{"formula": "MgMn2Ni9", "sg": "P4/mmm, no. 123", "xc": "r2SCAN with spin–orbit coupling", "magnetic anisotropy constant K [MJ/m³]": -0.14, "anisotropy energy E_ani [meV per magnetic atom]": -0.012}
{"formula": "Co2Ge", "sg": "Pnma", "xc": "r2SCAN with spin–orbit coupling", "magnetic anisotropy constant K [MJ/m³]": 0.42, "anisotropy energy E_ani [meV per magnetic atom]": 0.044, "μ₀H_a [T]": 1.8, "κ (magnetic hardness)": 1.23, "theoretical maximum energy product [kJ/m³]": 70}